| Compound | Case | Theory | Remark | Oxygen-17 quadrupolar coupling C_Q [MHz] |
|---|---|---|---|---|
| amorphous InGaZnO4 of low density (5.53 g/cm³) | O atom (bonded to 2 In and 2 Ga; 2.85 Å from the defect) at an O vacancy holding one H (charge +1; as H on metal; the missing O was bonded to 2 In and 1 Zn; nearest metals In at 2.1 Å, In at 2.1 Å, Zn at 2.7 Å, Zn at 3.6 Å and Zn at 3.6 Å) | HSE06 on r2SCAN geometries | such values missed their lab check; a learned potential made the glass; the sign means little, as η is near 1 | -2.58 |